Simulation summary

Q: What does r2SCAN+rVV10 give for Cu5InTe [P4/mmm, no. 123]?
A: The heat of formation is 0.1 eV per atom.